r2SCAN+rVV10 gives a surface Zr atom (bonded to 6 O, and to N of the adsorbate; 1.5 Å below the adsorbate-free surface's top heavy atom) beside the adsorbed product of the step O-Zr(C5H5)(NMe2)2* + H2O → O-Zr(C5H5)(NMe2)(OH)* + HNMe2 (earlier: ZrCp(NMe2)3 binds at O-H and loses NMe2 as HNMe2) on hydroxylated m-ZrO<sub>2</sub>(-111) at a bridging OH coverage of 4.5 nm⁻² (coverage 0.75 per nm²) (remark: the product may have lower forms) a length of the shortest zirconium–oxygen bond of 2.08 Å, a longest Zr–O bond length of 2.31 Å and a bond length between surface Zr and adsorbate N of 2.48 Å.